an adlayer of atomic F on Mo/N-terminated β-Mo2N(001), 1.08 nm² cell by rev-vdW-DF2 (remark: not checked against measurements) -> average formation energy per adsorbed species at 0.9 per square nanometre, relative to F2 in the gas phase -4.15 eV, average formation energy per adsorbed species at 3.7 per square nanometre, relative to F2 in the gas phase -4.13 eV, average formation energy per adsorbed species at 5.6 per square nanometre, relative to F2 in the gas phase -4.11 eV, average formation energy per adsorbed species at 9.3 per square nanometre, relative to F2 in the gas phase -3.92 eV, average formation energy per adsorbed species at 11.1 per square nanometre, relative to F2 in the gas phase -3.89 eV, average formation energy per adsorbed species at 13.0 per square nanometre, relative to F2 in the gas phase -3.66 eV
Si(001)-(2×1) with all other surface sites capped by Cl, reaction SiCl2(g) → SiCl2* (addition to dangling bonds; the Si atom bridges the two sites) at the two atoms of one dimer (bare Si and bare Si), surface cell area 2.36 nm² by rev-vdW-DF2//r2SCAN+rVV10 (remark: r2SCAN+rVV10 missed its lab check on barriers; a barrierless path may exist; a lower path may exist; the saddle may be that of another motion) -> ΔE‡ (from the adsorbed state) 0.15 eV, ΔETS with reactants at infinite separation as reference -1.27 eV, reverse barrier 0.87 eV
MoAl5 in P6322, no. 182, after r2SCAN structural relaxation by r2SCAN+SOC + Boltzmann transport with a constant relaxation time (remark: the same calculation in r2SCAN missed its lab check on Hall coefficients for a constant mean free path; a component's sign depends on the scattering that is assumed) -> ordinary Hall effect (OHE) coefficient in a weak a-axis magnetic field at 295 K (negative for electrons) -4.92 ×10⁻¹⁰ m³/C, ordinary Hall coefficient R0 in the low-field limit (T = 295 K, H ∥ c, negative for electrons) -1.90 ×10⁻¹⁰ m³/C, ordinary RH at 295 K (low-field limit, directional average, negative if electron-like) -3.91 ×10⁻¹⁰ m³/C
interstitial Tl atom in organosilicate glass (SiCOH) with 25% CH2 bridges, charge q = +1, average of all cells by PBEsol on r2SCAN geometries (remark: not checked against measurements; the glass is a bond-switching model) -> migration barrier over 10 Å from the lowest-energy site 0.91 eV
gas-phase reaction SiI3OCH3 → SiIOCH3 + I2 by transition-state theory on ωB97M-V//PBE0-D3(BJ) with Lindemann falloff (remark: this method missed its lab check on main-group rates; the program warned about an electronic state) -> log10(k_uni/s⁻¹) at 300 °C, 100 Pa N2 buffer gas -14.6
bimolecular gas-phase abstraction step Cl + GeH4 → GeH3 + HCl by r2SCAN-D4//ωB97X-D3(BJ) -> ΔH of reaction at 298 K -81.5 kJ/mol
the reaction CH3C(C)(CH3)NH2* → CH3C(C)CH3* + NH2* on Ni(111) by harmonic transition-state theory on RPBE//rev-vdW-DF2 -> base-10 logarithm of the forward reaction rate constant in s⁻¹ at 200 °C 2.0, base-10 logarithm of the forward reaction rate constant in s⁻¹ at 300 °C 4.0, base-10 logarithm of the forward reaction rate constant in s⁻¹ at 400 °C 5.4, base-10 logarithm of the per-site reverse rate constant in s⁻¹ at 300 °C and unit coverages 0.7
single Li atom on freestanding pristine monolayer MoTe2 in the 1H phase by r2SCAN+rVV10 (remark: not checked against measurements) -> through-plane migration barrier across the sheet from the landing site 1.50 eV
amorphous Ga-Zn mixed oxide with a molar Ga-to-Zn ratio of 2:1, O atom (bonded to 2 Ga and 1 Zn at 1.87 to 1.93 Å), quenched sample no. 1, free of defects by HSE06 on r2SCAN geometries (remark: such values missed their lab check; a learned potential made the glass) -> oxygen-17 quadrupolar coupling C_Q 5.29 MHz
4H-SiC in P63mc, B on C's site next to O on C's site, in its lowest form at each charge by DD-r2SCAN (remark: not checked against measurements) -> lowest diagonal component of the elastic dipole tensor in its principal axes, for charge state +1 and a Fermi level at the valence band edge (positive if it swells the crystal) 4.3 eV, elastic dipole tensor, middle principal component, q = +1, EF at VBM, positive if the defect expands the lattice 4.9 eV, most positive principal value of the elastic dipole tensor for charge state +1, Fermi level pinned at the VBM (positive for an expansive defect) 7.1 eV
third transition state in the aqueous cleavage of the Si-O bond of Si(OH)3-OSiH3 (a cluster model of SiO2) by water, 3 further explicit waters, in pure water, associative path; at this point: H transfer by B3LYP-D4/C-PCM -> Si–O distance to the leaving group 1.863 angstrom, absolute value of the imaginary frequency 558 cm⁻¹
amorphous phase of In-Ga-Zn-O with 1:1:2 cation stoichiometry, Zn atom (bonded to 4 O; 3.41 Å from the defect) at interstitial H (charge -1; as H on metal; nearest metals Zn at 1.7 Å, Zn at 1.7 Å, Zn at 2.7 Å, In at 2.9 Å and Zn at 3.0 Å) by r²SCAN (remark: not checked against measurements; a learned potential made the glass; usually not the lowest form at this charge; without the cell's charged background, about 0.2 eV higher per unit of positive charge; with the core hole its sign may differ) -> initial-state contribution to the Zn 1s binding energy shift from the average over Zn atoms in the defect-free film -0.53 eV, change in the atom's initial-state Zn 1s binding energy on introducing the defect 0.17 eV